A Zn atom (bonded to 4 O at 1.98 to 2.01 Å) in melt-quenched amorphous InGaZnO4 (quench rate 3 K/ps) (pristine structure from quench run 8) was studied in r2SCAN meta-GGA (remark: such values missed their lab check; a learned potential made the glass), where its ⁶⁷Zn quadrupole coupling C_Q (eQV_zz/h) equals -12.4 MHz and its electric-field-gradient (EFG) asymmetry η equals 0.41.